compound & symmetry & case & theory & remark & result \\
\hline
periclase (magnesium monoxide) & - & $\mathrm{H_{i}}$, q = -1, without phonon-carrier scattering & HSE06 (partly with r2SCAN force constants) + T-matrix and Boltzmann transport & the same calculation in r2SCAN missed its lab check on dopants that give free carriers; the defect's scattering is probably a little low & threshold defect concentration (lowering the lattice thermal conductivity at 300 K by 10%) 2.9e+19 cm⁻³; threshold defect concentration (lowering the lattice thermal conductivity at 300 K by 50%) 4.2e+20 cm⁻³ \\
[SiO(C$_2$H$_3$NO$_2$)(OH)$_2$]²⁻ anion in water & - & tetrahedral, singlet, ligand bound by 1 O on N; ligand, in any protonation state: acetohydroxamate & B3LYP-D4/C-PCM with no outer waters & - & O-H bond length of the most positive H 0.968 Å; zero-point energy 228.7 kJ/mol; coordination number of Si 4 \\
boron–rhenium neutral-atom pair in isolation & - & lowest-lying state found, measured from the free-atom dissociation limit & scalar-relativistic r2SCAN & not checked against measurements & interaction energy (0.5 Å apart) 582.2 eV; interaction energy (0.6 Å apart) 325.7 eV \\
gas-phase EI fragmentation CH2=CHCN + e⁻ → [H]⁺ + CH2CCN + 2e⁻ & - & parent molecule: acrylonitrile & B2GP-PLYP-D3(BJ)//ωB97X-D3(BJ) & this method's mean absolute error is over its lab check's limit; spin-contaminated & thermochemical threshold energy at 0 K 18.10 eV \\
elemental silicon-I & - & $\mathrm{V_{Si}}$-$\mathrm{As_{Si}}$ complex, in the lowest-energy configuration along its migration path & DFT-PBEsol & a rival form or path lies close; the same calculation in r2SCAN missed its lab check & relaxation volume (charge 0) -19.5 Å³ \\
one Mo atom on free-standing pristine hexagonal bilayer SiO2 & - & where it lands, in a periodic sheet of 84 atoms & r2SCAN+rVV10 & - & highest filled level relative to the vacuum (on the atom's side) -4.70 eV; lowest empty level relative to the vacuum (on the atom's side) -2.52 eV \\
detachment of the N,N'-dimethylacetamidinate ligand from Al(Me-amd)I* to form AlI* + Me-amd* on NiAl(110) with a mixed Al–Ni top layer & - & Me-amd: N,N'-dimethylacetamidinate & RPBE//rev-vdW-DF2 & this method puts whole depositions too far uphill & reaction energy (each species adsorbed separately) 0.43 eV \\
gas-phase dissociative electron attachment e⁻ + Zn(SMe) → Zn + SMe⁻ & - & - & CCSD(T)//ωB97X-D3(BJ) & not checked against measurements & thermochemical threshold energy at 0 K -0.85 eV \\
low quartz (silicon(IV) oxide) & - & $\mathrm{P_{O}}$, net spin moment: 1 μB for charge +4, 0 μB for charge +3, metastable defect configuration for charge +3 & HISS & it has rearranged away from the named sites; one charge is never the lowest (negative U); a lower electronic state was found; an unsure charge correction; such values missed their lab check & vertical emission energy if radiative (electron capture at charge +4) 3.80 eV; vertical photoionization energy (electron release from charge +3) 6.20 eV; vertical emission energy if radiative (hole capture at charge +3) 2.77 eV; vertical photoionization energy (hole release from charge +4) 5.18 eV \\
H_i in a-In$_2$O$_3$ & - & S3 (180-atom structural model) & DD-PBE0 & a learned potential made the glass; not checked against measurements & transition level below conduction band (+1/-1, between each charge's most stable site, counting only the hydride at -1) -1.24 eV; transition level below conduction band (+1/-1, between each charge's most stable site) -0.41 eV \\
aqueous-phase Ge–H bond breaking by the OH⁻ ion in GeH$_2$(GeH$_3$)-H (a molecular model of germanium) & - & with 3 extra water molecules treated explicitly, 1 mol L⁻¹ etchant, direct pathway involving no adduct & r2SCAN-D4/SMD//B3LYP-D4 & this method missed its lab check; no saddle was found, so a constrained structure stands in for it & Gibbs energy of the first transition state relative to the separated reactants (Ge-O forms, Ge-H breaks and H transfer, 25 °C) 126.9 kJ/mol \\
monoclinic gallium sesquioxide & - & $\mathrm{Fe_{Ga}}$, most favourable atomic arrangement for each defect charge & DD-r2SCAN & the supercell may bias an open shell's anisotropy; not checked against measurements & slope of the formation energy with tensile biaxial strain in the (001) plane (charge 0) -34 meV/%; slope of the formation energy with tensile strain under uniaxial stress along [100] (charge 0) -9 meV/% \\
amorphous Si3N4 with 4.3 NH2 and 4.3 NH per nm² & - & C atom (in CO; bonded to O, and to N and Si of the surface) of reacted CO (inserted into a surface Si-N bond), coverage 0.86 per nm² & PBEsol ΔSCF on r2SCAN+rVV10 geometries & its lab check passed, but had no case like this; one small patch, and a learned potential made the glass; the surface is metastable, as it has a lower form; other products may be lower; less sure, as electrons probably drifted into a level that the hole pulls down & core-level C 1s binding energy (from the vacuum level of the adsorbate-free surface, calibrated to one measured line) 290.52 eV \\
an interstitial O2 molecule in amorphous In-Ga oxide (In:Ga = 3:1) & - & at a site beside a void where it rests at charge 0 as a triplet O2 molecule, with O bonded to no metal, and O bonded to In at 2.49 Å, Fermi level at the conduction band minimum, against O2 gas & DFT-r2SCAN & a learned potential made the glass; not checked against measurements, and a related check on crystals missed; without dispersion; one site in one model & formation energy (charge 0) 0.70 eV; formation energy (charge -2) 0.85 eV \\
hexagonal Ni$_3$Sn & P6$_3$/mmc & r²SCAN geometry & LAK & - & product ρλ of resistivity and mean free path (constant mean free path, along a) 19.4 ×10⁻¹⁶ Ω m²; product ρλ of resistivity and mean free path (constant mean free path, along c) 7.62 ×10⁻¹⁶ Ω m²; product ρλ of resistivity and mean free path (constant mean free path, from the conductivity's mean over directions) 12.8 ×10⁻¹⁶ Ω m² \\
a-HfO$_2$ with a surface OH coverage of 6.7 per nm² & - & reaction O-[C4H12NSi]* + HfCp2Me2 → O-Hf(C5H5)2Me* + [C4H12NSi]Me (HfCp2Me2 = bis(cyclopentadienyl)dimethylhafnium) at a full inhibitor layer of bis(dimethylamino)dimethylsilane (bound by SiMe2(NMe2)2 + H* → SiC4H12N* + C2H7N; 1.7 per nm²), less one molecule per cell,, 10 Pa gas pressure, 1.19 nm² cell & transition-state theory on ωB97M-V//r2SCAN+rVV10 & not checked against measurements; an unconfirmed saddle; one patch of a glass that a learned potential made; other bonds change too; with estimated vibrations & log10 of the rate constant of the reaction from the adsorbed state in s⁻¹ (250 °C) -15.8 \\
amorphous InGaZnO$_4$ surface at a coverage of 6.9 OH per nm² & - & Si atom (in Cl4HOSi2; bonded to O, Cl and Si, and to O of the surface) of the adsorbed product of the step O-Si(SiCl3)Cl2* + H2O → O-Si(SiCl3)Cl(OH)* + HCl (earlier: Si2Cl6 binds at O-H and loses Cl as HCl; SiCl3 = trichlorosilyl), θ = 0.86 nm⁻² & r2SCAN ΔSCF on r2SCAN+rVV10 geometries & its lab check passed, but had no case like this; one small patch, and a learned potential made the glass; the surface is metastable, as it has a lower form; the product may have lower forms & core-level Si 2p3/2 binding energy (from the vacuum level of the adsorbate-free surface, calibrated to one measured line) 106.76 eV \\
scandium trialuminide (Al$_3$Sc) & - & close-packed step with a triangular microfacet (type B) between (111) terraces, L12 structure, unreconstructed, one layer high, from the vicinal (332) surface with terraces 13.3 Å wide, second lowest-energy edge termination in PBEsol at midway chemical potentials, whose least coordinated atom is Sc with 7 neighbours, with 0.33 more Sc atoms per period than the crystal and its terraces would have, for the Al atom with 7 neighbours within 3.46 Å & DFT-PBEsol & - & outward displacement from the bulk site (normal to the vicinal surface) 0.06 Å; mean change in its bond lengths from the bulk -0.2 % \\
6.25 cat.% Y + 6.25 cat.% Ga co-doped tetragonal Hf$_{0.5}$Zr$_{0.5}$O$_2$ (P42/nmc) with compensating O vacancies on 3.12% of O sites & - & cell and ions relaxed to zero stress, single Hf$_{14}$Zr$_{14}$Y$_2$Ga$_2$O$_{62}$ SQS cell & r2SCAN+rVV10 & - & volume per cation site 33.25 Å³ \\
gaseous Zr(OMe)3 & - & name: trimethoxozirconium & PBE0-D3(BJ)//ωB97X-D3(BJ) & not checked against measurements & vertical ionization energy 6.10 eV; adiabatic ionization energy 5.88 eV; vertical electron affinity 0.14 eV; adiabatic electron affinity 0.20 eV; anion vertical detachment energy 0.20 eV \\
gaseous Cu(vtms)⁻ & - & singlet, in loosely held pieces, anion of: (vinyltrimethylsilane)copper & ωB97M-V//ωB97X-D3(BJ) & - & electronic energy of the triplet relative to the singlet 0.54 eV \\
wurtzite AlN with B on 16.7% of the cation sites & - & (0001) film at +3% biaxial strain, one quasi-random Al40B8N48 cell, lowest unconstrained path found for polarization reversal in 48 formula units & r2SCAN+rVV10 & not checked against measurements & switching barrier 71.3 meV per formula unit \\
AbA BaB configuration of single-layer WSSe atop single-layer MoSe$_2$ with the S face of the S-W-Se sandwich in contact & - & stacking listed bottom to top, anions in uppercase, layers strained to a common in-plane lattice constant & r2SCAN+rVV10 & not checked against measurements & interlayer spacing between the facing atomic planes 3.192 Å; electrostatic potential step (vacuum above minus below) 671.8 mV; interlayer shear mode of rigid layers 16.2 cm-1; interlayer breathing mode of rigid layers 29.1 cm-1; electron transfer from the lower layer to the upper 1.15 ×10¹² cm⁻² \\
transition state for O diffusion into Co/Si-terminated CoSi(100) & - & 1.3 × 10¹⁴ O atoms/cm², between the preferred subsurface site in the top 2.15 Å and the preferred site 2.15–4.3 Å deep & rev-vdW-DF2 & - & largest displacement of a host atom 0.66 Å; strain energy of the host lattice 1.91 eV \\